r²SCAN gives Au2Sr3Ge4 in C2/m, No. 12 a σ_abs/V for a small spherical nanoparticle in water at λ = 400–700 nm of 14 μm²/μm³ and a σ_abs/V for a small spherical nanoparticle in water at λ = 700–1350 nm of 6.3 μm²/μm³.
r²SCAN predicts that Sn2FeLa6S14 in P3, No. 143 has a modulus of elasticity in shear of 23.0 GPa, a Young's modulus of 61.0 GPa, a Poisson ratio (ν) of 0.33, a density ρ of 4.67 g/cc, a B of 58.1 GPa and a universal anisotropy index (5G_V/G_R + K_V/K_R − 6) of 0.75. Experimentally, La3Fe0.5SnS7 (alloy, hexagonal, P63) has a density of 4.752 g/cm³ (calculated from lattice parameters).
r²SCAN predicts that FeMgB4 in Pbam, No. 55 has an average Mg Bader charge of 1.72 e, an average Fe Bader charge of 0.49 e and an average B Bader charge of -0.55 e.
r²SCAN gives SrAu4Ga8Si in P4mm a stiffness coefficient c11 of 106 GPa, a stiffness coefficient c12 of 67.0 GPa, a stiffness coefficient c13 of 74.3 GPa, a stiffness coefficient c33 of 109 GPa, a stiffness coefficient c44 of 32.3 GPa and a stiffness coefficient c66 of 16.4 GPa.
r2SCAN + SOC predicts that CoPd3Cu2 in P4/mmm has a magnetocrystalline anisotropy energy per unit volume of 1.02 MJ/m³ and an E_MAE of 0.50 meV per magnetic atom.
r²SCAN predicts that Al5Cu2 in C2/c, No. 15 has an interband part of Im ε(ω) at a photon energy of 0.5 eV of 111, an interband part of Im ε(ω) at a photon energy of 0.75 eV of 104, an interband part of Im ε(ω) at a photon energy of 1 eV of 82, an interband part of Im ε(ω) at a photon energy of 1.25 eV of 61, an interband part of Im ε(ω) at a photon energy of 1.5 eV of 51 and an interband part of Im ε(ω) at a photon energy of 2 eV of 40.
HSE gives Bi2AmNa3 in P-3m1, No. 164 a theoretical band gap E_g of 0.00 eV.
r²SCAN predicts that Al3CrV12 in Pmmm, No. 47 has a g(E_F) of 0.79 per eV per atom.
r2SCAN+U predicts that Nb4FeMnO12 in P2_1, No. 4 has an n-type DOS effective mass of 12 m0, an effective conduction band density of states (300 K) of 1e+21 cm^-3, an E(next same-spin CB) − E(lowest CB) of 0.00 eV, a density of states effective mass of holes of 19 m0, a VB effective density of states at room temperature of 2.1e+21 cm^-3 and a splitting between the top valence band and the next same-spin band of 0.00 eV.
r²SCAN gives Ni2ThB2C in I4/mmm, No. 139 an interband part of Im ε(ω) at a photon energy of 0.5 eV of 17, an interband part of Im ε(ω) at a photon energy of 0.75 eV of 11, an interband part of Im ε(ω) at a photon energy of 1 eV of 8.6, an interband part of Im ε(ω) at a photon energy of 1.25 eV of 11, an interband part of Im ε(ω) at a photon energy of 1.5 eV of 22 and an interband part of Im ε(ω) at a photon energy of 2 eV of 22.
r²SCAN gives SnIn4MgS8 in R3m, No. 160 an avg. Bader vol. (Mg) of 6.8 Å³, an avg. Bader vol. (In) of 16.7 Å³, an avg. Bader vol. (Sn) of 19.9 Å³ and an avg. Bader vol. (S) of 29.9 Å³.
r²SCAN gives CdRhKH6 in P312, No. 149 a main component V_zz of the EFG tensor at Cd of 20.0 ×10²¹ V/m², a (V_xx − V_yy)/V_zz at the Cd site of 0.00, a main component V_zz of the EFG tensor at H of 1.11 ×10²¹ V/m², a (V_xx − V_yy)/V_zz at the H site of 0.31, a magnitude of the H quadrupole coupling constant of 0.077 MHz and a highest nuclear quadrupole resonance frequency of hydrogen of 0.063 MHz.
r²SCAN predicts that PdIrFe2 in P4/mmm, No. 123 has an unscreened Drude plasma energy of 4.09 eV, a minimum Drude plasma frequency over polarization directions of 3.25 eV, an energy of the lowest-lying plasmon of 22.42 eV, a fraction of incident sunlight absorbed by an opaque specimen of 36 %, a luminous transmittance of a 10 nm thick film of 9 % and a width of the hyperbolic frequency range of 0.00 eV.
r²SCAN predicts that GaRh3Mg2 in Cmmm, No. 65 has a bulk modulus of 152 GPa.
r²SCAN predicts that Zn3Au4Mn in I4/mmm, No. 139 has an abs(m_spin) on Mn (SOC) of 4.16 μB and a net spin magnetic moment including spin–orbit interaction of 4.34 μB per formula unit.
r²SCAN predicts that AgNi5Se8 in F-43m has a total magnetic moment per atom of 0.09 μ_B/atom.
r²SCAN predicts that Zn6AgTi in P4/mmm, No. 123 has an average volume per atom of 14.7 Å3/atom.
r2SCAN+rVV10 predicts that P2H4I3 in C2/c, No. 15 has a d_NN(P–H) of 1.42 Å and a d_NN(P–I) of 2.59 Å.
r²SCAN predicts that Co5Hf6 in Immm, No. 71 has an average Hf Bader charge of 1.29 e and an average Co Bader charge of -1.55 e.
r2SCAN+rVV10 gives NaClO2·3H2O in P-1, No. 2 an energy offset between the first and second valence bands of 0.07 eV.
r²SCAN predicts that Fe2Co3Al in Cmmm (remark: metallic, and in good metals electrons carry most of the heat) has a bulk/shear modulus ratio of 1.68, a P-wave velocity V_P of 6.94 km/s, a v_t of 4.00 km/s, an average sound velocity of 4.44 km/s, a Debye temperature T_D of 587 K and a minimum lattice thermal conductivity κ_min of 1.6 W/mK.
r²SCAN gives Ga2Pd3Sr3 in Cmcm, No. 63 an avg. Bader vol. (Sr) of 20.5 Å³, an avg. Bader vol. (Pd) of 29.9 Å³ and an avg. Bader vol. (Ga) of 20.7 Å³.
r2SCAN+rVV10 gives Y4Sb2AsTe in P2/m, No. 10 a d_NN(Y–As) of 2.96 Å, a d_NN(Y–Sb) of 3.00 Å and a d_NN(Y–Te) of 3.08 Å.
r²SCAN predicts that Ga3Ru2Y3 in Cmcm, No. 63 has a σ_abs/V for a small spherical nanoparticle in water at λ = 400–700 nm of 17 μm²/μm³ and a σ_abs/V for a small spherical nanoparticle in water at λ = 700–1350 nm of 4.8 μm²/μm³.
r²SCAN gives Cu2YSb2 in Cmcm, No. 63 a formation energy per atom of -0.53 eV per atom.
r²SCAN gives Zn5MgSc6 in Immm, No. 71 a stiffness coefficient c44 of 66.7 GPa, a stiffness coefficient c55 of 27.0 GPa and a stiffness coefficient c66 of 70.9 GPa.
r²SCAN predicts that Ru8La3P8 in P4/mmm, No. 123 has a g(E_F) of 0.38 per eV per atom.
r²SCAN predicts that AuPd4La2Ge3 in P-4m2, No. 115 has an intensity reflection coefficient at 450 nm of 42 %, an intensity reflection coefficient at 550 nm of 47 %, an intensity reflection coefficient at 633 nm of 50 % and an intensity reflection coefficient at 650 nm of 52 %.
r²SCAN gives LiCm2HO3 in Immm a net magnetic moment of 0.00 μB per formula unit.
r²SCAN predicts that Mg4HfAg5 in P4/mmm has a total DOS at the Fermi energy calculated with SOC of 0.37 per eV per atom.
r²SCAN predicts that Pd2ZrAl in P4/mmm has a magnetisation μ_0M of 0.084 T and a Fermi-level spin polarization of 0.0 %.
r2SCAN+rVV10 predicts that BiCe2Cs3Se6 in C2/m, No. 12 has a formation energy per atom of -1.66 eV per atom.